1. monoclinic HfO2 [P2_1/c], Ti–Al defect pair (Ti_Hf–Al_Hf), charge 0, spin 1/2, about C1 symmetry, nucleus: O with 1 Al at 1.85 Å and 2 Hf at 2.03 to 2.13 Å, 2.68 Å from the atom with the most spin: r²SCAN on HSE06 geometries (remark: a lower, rearranged state exists; in a test radical the isotropic part was over 25% off the all-electron value) ¹⁷O isotropic hyperfine coupling constant -9.36 MHz, anisotropic part b of the ¹⁷O hyperfine interaction (A∥ = a_iso + 2b) -8.19 MHz
2. Ti [P6_3/mmc], triangular Ti_6 adatom clusters on the (0001) surface, non-reconstructed, each a single atomic layer continuing the substrate stacking, 6×6 surface unit cell, one A-step terminated (square microfacets), one B-step terminated (triangular microfacets): RPBE on rescaled PBEsol geometries (remark: not checked against measurements; includes the corners and the periodic images) E(A-step island) − E(B-step island) 156 meV, energy of the A-step island relative to the B-step island, per interatomic spacing along the perimeter 15.0 meV
3. Ni3Al [Pm-3m], He migration by the interstitial mechanism, under 1 bar of He, as if the solution stayed dilute and no compound formed: PBEsol + harmonic transition-state theory on rescaled r²SCAN geometries and vibrations (remark: not checked against measurements; run without spin, though r2SCAN would give the crystal moments) log10 permeability in atoms/(m·s) at 100 °C -48.5, log10 permeability in atoms/(m·s) at 400 °C -19.2, log10 permeability in atoms/(m·s) at 800 °C -5.6
4. O vacancy near the interface of SiO2 with the polar basal-plane faces of 4H-SiC, model 3, depth 5.3 Å in a-SiO2 from interface 1, on Si-face 4H-SiC (0001), site with 2 Si bonds: HISS (remark: one site in one model; not converged with the cell's size; the same calculation in HSE06 missed its lab check) thermodynamic transition level ε(+2/0) relative to the 4H-SiC valence band maximum 1.42 eV
5. α-GaN, Be–B defect pair (Be_i–B_Ga), charge +1, spin 1/2, about Cs symmetry, nucleus: Be with 3 N at 1.62 to 1.80 Å, 1 B at 1.89 Å and 3 Ga at 2.38 to 2.54 Å, part of the defect, 1.89 Å from the atom with the most spin: r²SCAN on HSE06 geometries (remark: this charge is never the stable one) A_iso(⁹Be) 0.56 MHz, ⁹Be dipolar HFC constant A_dip (A∥ = A_iso + 2A_dip) -0.74 MHz, e²qQ/h (⁹Be) -1.20 MHz, spin density integrated over the atom's Voronoi cell 0.022 electrons
6. InP [F-43m], Ni substituting for In at the P core of the Lomer edge dislocation, Burgers vector 1/2⟨110⟩, line along ⟨110⟩, glide plane (001), core structure: 5/7 ring, one defect per 16.7 Å of line: HSE06 on r²SCAN geometries (remark: the same calculation in r2SCAN missed its lab check in Si; the crystal between the cell's cores is strongly sheared) defect–dislocation binding energy for q = 0, positive for attraction 0.79 eV
7. single Si adatom on the Pd(100) surface: DFT (PBEsol) energy change when the adatom swaps with a surface atom 0.258 eV
8. β-Si3N4(10-10) with surface group densities of 4.5 nm⁻² for NH2 and 4.5 nm⁻² for NH, etch step (*N)3Si(NH2) + HCl(g) → (*N)3SiCl + NH3(g) (HCl replacing NH2), simulation box with 1.32 nm² in-plane area: transition-state theory on HSE06-D3(BJ)//r²SCAN+rVV10 with a CCSD(T) cluster correction (remark: r2SCAN+rVV10 missed its lab check on barriers; a higher saddle may lie on the way; a lower path may exist; a proton is already shared or passed in the adsorbed state; the saddle covers only a later part of the step) log₁₀[k(25 °C)/s⁻¹] for reaction from the adsorbed complex -12.2, log₁₀[k(250 °C)/s⁻¹] for reaction from the adsorbed complex -1.6, log₁₀[k(600 °C)/s⁻¹] for reaction from the adsorbed complex 4.1
9. (CH3)3CNH2* → CH3C(CH2)(CH3)NH2* + H* on Rh(111) precovered with 3.0 PF3/nm², slab area 1.01 × 10⁻¹⁴ cm² per cell: r²SCAN+rVV10//rev-vdW-DF2 (remark: the same calculation in rev-vdW-DF2 missed its lab check on clean surfaces' barriers; any barrier to entering the layer is left out; the slab's lower magnetic state isn't used) E_TS relative to the gas-phase reactant -1.12 eV
10. isolated Co adatom on Cu(100) with 25% Au in the top layer: DFT (PBEsol) (remark: not checked against measurements; the added element's arrangement is assumed) minimum activation energy for surface diffusion by hopping 0.803 eV
11. HfF4(100), reaction Hf(CF3COO)3* + F* + CF3COOH(g) → Hf(CF3COO)4* + HF(g) at a top Hf atom (originally bonded to 6 F), periodic surface cell, 1.52 nm² in area: rev-vdW-DF2//r²SCAN+rVV10 (remark: not checked against measurements; a state may be metastable) reaction energy of the ligand uptake step 1.00 eV
12. one Se atom on free-standing graphene with a divacancy rebuilt as three pentagons and three heptagons, at the TS for diffusion through the layer: r²SCAN+rVV10 (remark: bonds of the sheet break open; within the noise) 3rd highest harmonic frequency of the guest with the sheet frozen, imaginary given as negative -78 1/cm